Compound, Symmetry, Case, Theory, Result
Pb3Si5C6Ge2, P3m1, on the lattice of Sn3Si5C6Ge2, HSE, density of states N(E) averaged over approximately E_F ± 0.4 eV 0.127 states/eV per atom
MgMnCoPt, #216, -, HSE, density of states N(E) averaged over approximately E_F ± 0.4 eV 0.477 states/eV per atom; DOS spin polarization near E_F -49.53 %; highest spin moment of any atom 4.045 μB
W4Cr9, #166, -, r2SCAN+rVV10, density of states N(E) averaged over approximately E_F ± 0.4 eV 1.025 states/eV per atom
NbMoSe4, #164, +1.5% uniaxial strain along [11-20], r²SCAN, density of states N(E) averaged over approximately E_F ± 0.4 eV 0.381 states/eV per atom